DFT results

When vacancies created by randomly removing C atoms in tungsten carbide [No. 187] (5.9 defects per 100 lattice sites, i.e. 12% of the C sublattice, static lattice, directionally averaged) is calculated with LDA + Kubo-Greenwood on PBEsol geometries (remark: not checked against measurements; the extrapolation to zero broadening is over 20% unsure), the residual resistivity ρ_0 is 110 micro-ohm cm and the residual resistivity per unit defect concentration is 19 μΩ cm per % of sites.
When randomly placed O atoms on N sites in ZrN [Fm-3m] (2.9 per 100 lattice sites, or 6% of the N sites, atoms at rest, averaged over directions) is calculated with LDA + Kubo-Greenwood on PBEsol geometries (remark: not checked against measurements), the residual resistivity ρ_0 is 7.9 micro-ohm cm and the residual resistivity per unit defect concentration is 2.7 μΩ cm per % of sites.
When vacancies created by randomly removing Co atoms in cobalt aluminide [No. 221] (11.8 defects per 100 lattice sites, i.e. 24% of the Co sublattice, static lattice, directionally averaged) is calculated with r²SCAN + Kubo-Greenwood on PBEsol geometries (remark: not checked against measurements), the residual resistivity ρ_0 is 110 micro-ohm cm and the residual resistivity per unit defect concentration is 9.3 μΩ cm per % of sites.
When vacancies created by randomly removing Pd atoms in PdAl [No. 198] (6.2 defects per 100 lattice sites, i.e. 12% of the Pd sublattice, static lattice, directionally averaged) is calculated with PBEsol + Kubo-Greenwood (remark: not checked against measurements), the residual resistivity ρ_0 is 48.3 micro-ohm cm and the residual resistivity per unit defect concentration is 7.7 μΩ cm per % of sites.
We ran LDA + Kubo-Greenwood on PBEsol geometries on randomly placed Cl atoms on N sites in W2N [I41/amd] (6.2 per 100 lattice sites, or 19% of the N sites, atoms at rest, averaged over directions) (remark: not checked against measurements; the lattice partly rebuilt itself on relaxing; a cell changed shape, which a film might not allow; not fully relaxed) and found that its residual resistivity ρ_0 is 141 micro-ohm cm and its residual resistivity per unit defect concentration is 23 μΩ cm per % of sites.
We ran PBEsol + Kubo-Greenwood on a-W₇₂Si₁₈N₁₀ (melt-quenched, static structure) (remark: the same calculation in r2SCAN missed its lab check on glasses; a learned potential made the glass) and found that its residual resistivity is 156 micro-ohm cm.
When randomly distributed C interstitials in nickel disilicide [No. 225] (mean over directions with stationary atoms, 12.1 defects for every 100 sites of the host lattice) is calculated with PBEsol + Kubo-Greenwood (remark: not checked against measurements; the lattice partly rebuilt itself on relaxing; a cell changed shape, which a film might not allow), the residual resistivity ρ_0 is 230 micro-ohm cm and the residual resistivity per unit defect concentration is 19 μΩ cm per % of sites.
We ran LDA + Kubo-Greenwood on PBEsol geometries on disorder due to antisite defects in trimolybdenum silicide [No. 223] (degree of long-range order η = 0.50, 1 for perfect order, 0 for a random alloy, no lattice vibrations, isotropic average) (remark: not checked against measurements) and found that its residual resistivity ρ_0 is 100 micro-ohm cm.
We ran PBEsol + Kubo-Greenwood on random substitution of osmium by aluminum in OsAl [No. 221] (6.1 defects per 100 lattice sites, i.e. 12% of the Os sublattice, static lattice, directionally averaged) (remark: not checked against measurements; spin-orbit coupling, which is left out, would probably raise it) and found that its residual resistivity ρ_0 is 61.3 micro-ohm cm and its residual resistivity per unit defect concentration is 10 μΩ cm per % of sites.
When vacancies created by randomly removing Rh atoms in rhodium silicide [No. 198] (6.2 defects per 100 lattice sites, i.e. 12% of the Rh sublattice, static lattice, directionally averaged) is calculated with r²SCAN + Kubo-Greenwood on PBEsol geometries (remark: not checked against measurements; the true value may be far higher, owing to localization; the host has few or slow carriers, so it may be off severalfold), the residual resistivity ρ_0 is 344 micro-ohm cm and the residual resistivity per unit defect concentration is 55 μΩ cm per % of sites.
When random substitution of ruthenium by aluminum in ruthenium aluminide [No. 221] (2.8 defects per 100 lattice sites, i.e. 6% of the Ru sublattice, static lattice, directionally averaged) is calculated with PBEsol + Kubo-Greenwood (remark: not checked against measurements), the residual resistivity ρ_0 is 25.3 micro-ohm cm and the residual resistivity per unit defect concentration is 8.9 μΩ cm per % of sites.
When randomly placed O atoms on N sites in Mo2N [I41/amd] (3.1 per 100 lattice sites, or 9% of the N sites, atoms at rest, averaged over directions) is calculated with r²SCAN + Kubo-Greenwood on PBEsol geometries (remark: not checked against measurements; the extrapolation to zero broadening is over 20% unsure; may be somewhat high, as the method gives the perfect crystal a resistivity too; the perfect host distorts too; even the perfect host changes shape in PBEsol, so it may not keep this structure), the residual resistivity ρ_0 is 20.8 micro-ohm cm and the residual resistivity per unit defect concentration is 6.7 μΩ cm per % of sites.
When randomly distributed H interstitials in cobalt disilicide [No. 225] (mean over directions with stationary atoms, 2.9 defects for every 100 sites of the host lattice) is calculated with PBEsol + Kubo-Greenwood (remark: not checked against measurements; the extrapolation to zero broadening is over 20% unsure), the residual resistivity ρ_0 is 4.2 micro-ohm cm and the residual resistivity per unit defect concentration is 1.4 μΩ cm per % of sites.
We ran r²SCAN + Kubo-Greenwood on PBEsol geometries on randomly placed interstitial O atoms in MoSi2 [I4/mmm] (5.8 per 100 lattice sites, atoms at rest, averaged over directions) (remark: not checked against measurements; over 15% unsure, as the sampled cells differ; the extrapolation to zero broadening is over 20% unsure; the cells have too few levels near the Fermi level for a sure extrapolation; the true value may be far higher, owing to localization; the host has few or slow carriers, so it may be off severalfold) and found that its residual resistivity ρ_0 is 517 micro-ohm cm and its residual resistivity per unit defect concentration is 89 μΩ cm per % of sites.
When random substitution of calcium by aluminum in Al₄Ca [No. 139] (6.0 defects per 100 lattice sites, i.e. 30% of the Ca sublattice, static lattice, directionally averaged) is calculated with r²SCAN + Kubo-Greenwood on PBEsol geometries (remark: not checked against measurements; the lattice partly rebuilt itself on relaxing; a cell changed shape, which a film might not allow), the residual resistivity ρ_0 is 67.7 micro-ohm cm and the residual resistivity per unit defect concentration is 11 μΩ cm per % of sites.
We ran PBEsol + Kubo-Greenwood on vacancies created by randomly removing Al atoms in Al₃Lu [No. 221] (5.8 defects per 100 lattice sites, i.e. 8% of the Al sublattice, static lattice, directionally averaged) (remark: not checked against measurements) and found that its residual resistivity ρ_0 is 66.9 micro-ohm cm and its residual resistivity per unit defect concentration is 12 μΩ cm per % of sites.